formula; space group; system; theory; remark; result
ceria; Fm3̄m; fluorite structure, (001)[100] shear, other stress components relaxed; r2SCAN; "this method missed its lab check; in r2SCAN an instability sets in before the peak"; "ideal shear strength (first maximum of the true stress) 16.9 GPa; ratio of ideal shear strength to shear modulus 0.308"
aqueous-phase Zr–O bond breaking by the OH⁻ anion in zirconium silicate modeled by the ZrF₃-OSi(OH)₃ cluster; -; 3 additional explicit water molecules, 1 M etchant, hydrolysis; LC-ωPBE-D3(BJ)/SMD//B3LYP-D4; "this method missed its lab check; includes the metal's uptake of water; the metal may hold too few waters; forms with a further bridge, which can be much lower, were left out"; "Gibbs energy change ΔG for forming the prereaction complex from the separated reactants at 25 °C -117.4 kJ/mol; activation free energy ΔG‡ for breaking the Zr-O bond at 25 °C (referenced to infinitely separated reactants) -73.0 kJ/mol; Gibbs free energy change from the separated reactants to the product complex at 25 °C -96.6 kJ/mol"
substrate-free ZrO₂ film with a thickness of 6 cation layers, cut parallel to the (001) plane of the polar Pca21 crystal; -; polar axis [001], (1×2) surface cell of 53 Å² with 2 × (OH⁻ adsorbed on the P+ surface, H⁺ on the P− surface) and 2 Dy_Zr + 1 V_O, dopants at the slab center; r²SCAN+rVV10; "not checked against measurements; the doped film is only metastable; sensitive to the arrangement of H; the k-mesh can miss a band edge; 4f levels left out"; "ionisation energy of the positively polarised face 6.56 eV; ionisation energy at the polarisation's negative face 7.06 eV; electron affinity of the positive polar surface 2.57 eV; EA (negative polar face) 3.07 eV; computed energy band gap (counting any surface states) 3.99 eV"
polar orthorhombic (Pca21) Hf0.5Zr0.5O2; -; (101) film at +2% biaxial strain, one quasi-random Hf16Zr16O64 cell, uniform polarization reversal with the polar and spacer layers swapping roles; r²SCAN+rVV10; not checked against measurements; "switched charge density along c divided by two (P_s) 48.1 μC cm⁻²; P_s (⊥ film plane) 34.0 μC cm⁻²"
α-cristobalite SiO₂(101) slab bearing 4.9 single silanols (≡Si-OH) per square nanometer of surface; -; "band of the torsion of OH bonded to Hf (the higher in wavenumber of 2 such; one mode per cell) at the reacting site before the step O-Hf(C5H5)(OH)2* + H2O → O-Hf(OH)3* + CpH (earlier: HfCp(NMe2)3 binds at O-H and loses NMe2 as HNMe2, then H2O replaces the grafted group's NMe2 with OH, releasing HNMe2 (twice)), computational cell 1.6 nm² in area"; PBEsol; "not checked against measurements; less sure, as it couples to atoms that were held; rough, from few k-points"; IR band intensity per simulation cell (sum over both field directions parallel to the surface) 53 km/mol
non-crystalline Ga₂O₃; -; "O atom (bonded to 3 Ga; 3.23 Å from the defect) at an O vacancy (charge +2; the missing O was bonded to 3 Ga; nearest metals Ga at 1.9 Å, Ga at 1.9 Å, Ga at 2.0 Å, Ga at 3.1 Å and Ga at 3.2 Å)"; LAK on r²SCAN geometries; "such values missed their lab check; a learned potential made the glass"; oxygen-17 quadrupolar coupling C_Q 5.33 MHz
Rh(100): cyclo[C(CH₂)CHCHCHCH]* → cyclo[C(CH)CHCHCHCH]* + H*; -; -; rev-vdW-DF2; this method missed its lab check; "energy barrier for the surface reaction from the adsorbed initial state 0.84 eV; transition-state energy relative to the gas-phase reactant -3.22 eV"
m-zirconia; -; N atom occupying an O lattice site, O site type: 3 × Zr at mean 2.09 Å, spin polarization 1 μB at q = +4 and 0 μB at q = +3, metastable minimum used for q = +4; r2SCAN; "it has rearranged away from the named sites; one charge is never the lowest (negative U); the spin is unsure; such barriers missed their lab check, and real ones can be far lower"; classical thermal barrier for electron capture from the 1D configuration-coordinate model, starting charge state +4 1.39 eV